bare Rh(111), surface Rh atom (bonded to 9 Rh, and to Si of the adsorbate; level with the adsorbate-free surface's top heavy atom) beside intact adsorbed SiH(NMe2)3, coverage 1.01 per nm² | PBEsol ΔSCF on r2SCAN+rVV10 geometries (remark: its lab check passed, but had no case like this; partly dissociated, with a bond stretched by over 18%; at best metastable, as a reacted form is lower) | core-level Rh 3d5/2 binding energy (from the Fermi level, calibrated to one measured line): 307.01 eV | core-level Rh 3d5/2 binding-energy shift (relative to the substrate's own line): -0.21 eV